Simulation summary

## gaseous NiMe2(cod)⁺, doublet, rearranged, cation of: (1,5-cyclooctadiene)dimethylnickel
ωB97X-D3(BJ) results
Hirshfeld atomic charge of Ni: 0.22 e
Hirshfeld spin on Ni: 0.91